Computed values

With r²SCAN, we obtain for manganese monogermanide (MnGe) [P6/mmm, No. 191] a ΔE_f of 0.0 eV/atom.
With r²SCAN, we obtain for Ac2MgSiO6 [Fm-3m, No. 225] a ΔE_f of -3.4 eV/atom.
Calculations on CsSi2O3N [Imma, No. 74] with r2SCAN+rVV10 yield a modulus of rigidity of 53 GPa and a Young's modulus E of 129 GPa.
With r²SCAN, we obtain for Cu2MgO4 [R-3m, No. 166] a maximum local magnetic moment of 0.93 μ_B, a μ_0M_s of 0.00 T and an energy gain of the FM state over the most stable alternative spin configuration of -11.8 meV per magnetic atom.